{"formula": "the gas-phase reaction MoOCl4 + Si(OH)2(OSiH3)2 → MoO(OSi(OH)(OSiH3)2)Cl3 + HCl", "case": "second reactant: a molecular model of a geminal silanol; surface modeled: silica", "xc": "PBE0-D3(BJ)//ωB97X-D3(BJ)", "remark": "not checked against measurements; the new group bends back onto the metal, which a surface may not allow", "reaction enthalpy at 298 K [kJ/mol]": -31.6}
{"formula": "gas-phase reaction ZrCpCl3 → ZrCpCl2 + Cl", "xc": "r2SCAN-D4//PBE0-D3(BJ)", "remark": "not checked against measurements", "reaction enthalpy at 298 K [kJ/mol]": 462.3}
{"formula": "gas-phase reaction Al(CH3O)I2 → AlI2 + CH3O", "xc": "r2SCAN+rVV10//PBE0-D3(BJ)", "remark": "not checked against measurements", "reaction enthalpy at 298 K [kJ/mol]": 426.5}
{"formula": "gas-phase reaction Hf(NMe2)4 → HfH(NMe2)3 + MeN=CH2", "xc": "r2SCAN-D4//PBE0-D3(BJ)", "remark": "not checked against measurements", "reaction enthalpy at 298 K [kJ/mol]": 192.2}
{"formula": "gas-phase reaction cyclo[C(CH3)(SiCl3)CHCHCHCH] → MeCp + SiCl3", "xc": "RPBE//PBE0-D3(BJ)", "remark": "not checked against measurements", "reaction enthalpy at 298 K [kJ/mol]": 210.6}
{"formula": "gas-phase ligand exchange CoCp2 + AlCl3 → CoCpCl + AlCpCl2", "xc": "PW6B95-D3(BJ)//ωB97X-D3(BJ)", "remark": "not checked against measurements", "reaction enthalpy at 298 K [kJ/mol]": 47.5}
{"formula": "gas-phase reaction Mg(OEt)2 → MgH(OEt) + MeCHO", "xc": "CCSD(T)//PBE0-D3(BJ)", "remark": "not checked against measurements", "reaction enthalpy at 298 K [kJ/mol]": 174.1}
{"formula": "homogeneous gas reaction in which CuCl oxidatively adds NH3 to afford CuH(NH2)Cl", "xc": "r2SCAN-D4//ωB97X-D3(BJ)", "remark": "the same calculation in ωB97M-V missed its lab check on transition metals' reaction enthalpies; a species has a lower, rearranged form; a species is a high-lying triplet, not what would really form", "reaction enthalpy at 298 K [kJ/mol]": 119.3}
{"formula": "gas-phase reaction BHCl2 → BHCl + Cl", "xc": "r2SCAN-D4//PBE0-D3(BJ)", "remark": "not checked against measurements", "reaction enthalpy at 298 K [kJ/mol]": 498.5}
{"formula": "gas-phase reaction Ir(EtCp)(cod) + H2O → Ir(OH)(cod) + EtCpH", "case": "cod: 1,5-cyclooctadiene", "xc": "ωB97M-V//PBE0-D3(BJ)", "remark": "not checked against measurements", "reaction enthalpy at 298 K [kJ/mol]": 219.1, "Gibbs energy of reaction at 298 K and 1 bar [kJ/mol]": 203, "Gibbs energy of reaction at 500 K and 1 bar [kJ/mol]": 190, "Gibbs energy of reaction at 700 K and 1 bar [kJ/mol]": 178}
{"formula": "gas-phase reaction RuCpEt(CO)2 → RuCpH(CO)2 + C2H4", "xc": "PBE0-D3(BJ)", "remark": "not checked against measurements", "reaction enthalpy at 298 K [kJ/mol]": 72.5, "reaction entropy at 298 K and 1 bar [J/(mol K)]": 156}
{"formula": "gas-phase reaction WOF4 + SiH4 → W(O)HF3 + SiH3F", "xc": "ωB97M-V//PBE0-D3(BJ)", "remark": "not checked against measurements", "reaction enthalpy at 298 K [kJ/mol]": 8.0, "Gibbs energy of reaction at 298 K and 1 bar [kJ/mol]": -1, "Gibbs energy of reaction at 500 K and 1 bar [kJ/mol]": -7, "Gibbs energy of reaction at 700 K and 1 bar [kJ/mol]": -12}
{"formula": "gas-phase reaction SiF4 + HCOOH → SiF3OCHO + HF", "xc": "ωB97M-V//ωB97X-D3(BJ)", "reaction enthalpy at 298 K [kJ/mol]": 54.3, "Gibbs energy of reaction at 100 °C and 1 bar [kJ/mol]": 55.9, "Gibbs energy of reaction at 200 °C and 1 bar [kJ/mol]": 56.4, "Gibbs energy of reaction at 300 °C and 1 bar [kJ/mol]": 56.8, "Gibbs energy of reaction at 400 °C and 1 bar [kJ/mol]": 57.1}
{"formula": "the gas-phase protolysis Ni(CH2CHCH2)2 + CH3OH → Ni(CH2CHCH2)(CH3O) + CH3CHCH2", "xc": "PBE0-D3(BJ)//ωB97X-D3(BJ)", "remark": "the same calculation in ωB97M-V missed its lab check on transition metals' reaction enthalpies", "reaction enthalpy at 298 K [kJ/mol]": 68.8}
{"formula": "gas-phase reaction Ru(C2H5)Cp(CO)2 + Si(OH)(CH3)(OSiH3)2 → Ru(OSi(CH3)(OSiH3)2)Cp(CO)2 + C2H6", "case": "second reactant: a molecular model of a silanol beside a methyl; surface modeled: a low-k organosilicate", "xc": "ωB97M-V//ωB97X-D3(BJ)", "remark": "not checked against measurements", "reaction enthalpy at 298 K [kJ/mol]": -27.4, "Gibbs energy of reaction at 100 °C and 1 bar [kJ/mol]": -6.4, "Gibbs energy of reaction at 200 °C and 1 bar [kJ/mol]": -0.2, "Gibbs energy of reaction at 300 °C and 1 bar [kJ/mol]": 6.3, "Gibbs energy of reaction at 400 °C and 1 bar [kJ/mol]": 13.0}
{"formula": "the gas-phase reaction CHF3 → CHF2 + F", "xc": "r2SCAN-D4//PBE0-D3(BJ)", "remark": "not checked against measurements", "reaction enthalpy at 298 K [kJ/mol]": 513.7}
{"formula": "gas-phase reaction CF2CCHC(CF2)OH → CF2CCHC(CF2)O + H", "xc": "ωB97M-V//PBE0-D3(BJ)", "reaction enthalpy at 298 K [kJ/mol]": 335.9}
{"formula": "gas-phase reaction RuI3 + NH3 → RuI2(NH2) + HI", "xc": "r2SCAN-D4//PBE0-D3(BJ)", "remark": "not checked against measurements", "reaction enthalpy at 298 K [kJ/mol]": 94.0}
{"formula": "gas-phase reaction TiCpH(OMe)2 → TiCp(OMe) + MeOH", "xc": "ωB97M-V//PBE0-D3(BJ)", "remark": "not checked against measurements; unsure, as CCSD(T) disagrees", "reaction enthalpy at 298 K [kJ/mol]": 214.6, "Gibbs energy of reaction at 298 K and 1 bar [kJ/mol]": 161, "Gibbs energy of reaction at 500 K and 1 bar [kJ/mol]": 123, "Gibbs energy of reaction at 700 K and 1 bar [kJ/mol]": 85}
{"formula": "the gas-phase abstraction ZnCl2 + SiH3 → ZnCl + SiH3Cl", "xc": "PW6B95-D3(BJ)//ωB97X-D3(BJ)", "reaction enthalpy at 298 K [kJ/mol]": -33.6}
{"formula": "gas-phase reaction Ti(NEt2)4 → Ti(NHEt)(NEt2)3 + C2H4", "xc": "PBE0-D3(BJ)", "remark": "not checked against measurements", "reaction enthalpy at 298 K [kJ/mol]": 83.0, "reaction entropy at 298 K and 1 bar [J/(mol K)]": 174}
{"formula": "gas-phase reaction CH3CHCHCCH → CH2CHCHCCH + H", "xc": "r2SCAN+rVV10//PBE0-D3(BJ)", "reaction enthalpy at 298 K [kJ/mol]": 320.0}
{"formula": "gas-phase reaction AlH2Ph → AlH + C6H6", "xc": "ωB97M-V//PBE0-D3(BJ)", "remark": "not checked against measurements", "reaction enthalpy at 298 K [kJ/mol]": 117.8, "Gibbs energy of reaction at 298 K and 1 bar [kJ/mol]": 83, "Gibbs energy of reaction at 500 K and 1 bar [kJ/mol]": 59, "Gibbs energy of reaction at 700 K and 1 bar [kJ/mol]": 36}
{"formula": "gas-phase ligand exchange Al(CH3CH(CH3)O)(CH3)2 + Si2H6 → AlH(CH3)2 + CH3CH(CH3)OSiH2SiH3", "xc": "PW6B95-D3(BJ)//ωB97X-D3(BJ)", "remark": "not checked against measurements", "reaction enthalpy at 298 K [kJ/mol]": 62.2}
{"formula": "the gas-phase insertion CoCl2 + SiH2 → Co(SiH2Cl)Cl", "xc": "CCSD(T)//ωB97X-D3(BJ)", "remark": "the same calculation in ωB97M-V missed its lab check on transition metals' reaction enthalpies; the bond is only partly broken in the product", "reaction enthalpy at 298 K [kJ/mol]": -167.3}
{"formula": "gas-phase reaction AlMe2Cl + H2O → AlMe2(OH) + HCl", "xc": "r2SCAN-D4//PBE0-D3(BJ)", "remark": "not checked against measurements", "reaction enthalpy at 298 K [kJ/mol]": 29.2}
{"formula": "gas-phase reaction TeH(NEt2) → Te + HNEt2", "xc": "ωB97M-V//PBE0-D3(BJ)", "remark": "not checked against measurements; spin-orbit coupling is treated only roughly", "reaction enthalpy at 298 K [kJ/mol]": 43.4, "Gibbs energy of reaction at 298 K and 1 bar [kJ/mol]": 7, "Gibbs energy of reaction at 500 K and 1 bar [kJ/mol]": -18, "Gibbs energy of reaction at 700 K and 1 bar [kJ/mol]": -43}
{"formula": "gas-phase reaction SiHCl3 + HN(CH3)2 → SiCl3N(CH3)2 + H2", "xc": "PW6B95-D3(BJ)//ωB97X-D3(BJ)", "reaction enthalpy at 298 K [kJ/mol]": -65.5}
{"formula": "gas-phase reaction Zn(C2H5)(dmap) → Zn(C2H5) + dmap", "case": "dmap: 1-dimethylamino-2-propoxide", "xc": "rev-vdW-DF2//PBE0-D3(BJ)", "remark": "not checked against measurements", "reaction enthalpy at 298 K [kJ/mol]": 340.8}
{"formula": "gas-phase reaction In(OiPr)3 → InH(OiPr)2 + Me2CO", "xc": "ωB97M-V//PBE0-D3(BJ)", "remark": "not checked against measurements", "reaction enthalpy at 298 K [kJ/mol]": 68.5, "Gibbs energy of reaction at 298 K and 1 bar [kJ/mol]": 6, "Gibbs energy of reaction at 500 K and 1 bar [kJ/mol]": -39, "Gibbs energy of reaction at 700 K and 1 bar [kJ/mol]": -83}
{"formula": "gas-phase reaction TiCl3 → TiCl2 + Cl", "xc": "RPBE//PBE0-D3(BJ)", "reaction enthalpy at 298 K [kJ/mol]": 440.7}
{"formula": "gas-phase reaction cyclo[C(CH3)(SiI3)CHCHCHCH] → MeCp + SiI3", "xc": "r2SCAN-D4//PBE0-D3(BJ)", "remark": "not checked against measurements", "reaction enthalpy at 298 K [kJ/mol]": 225.6}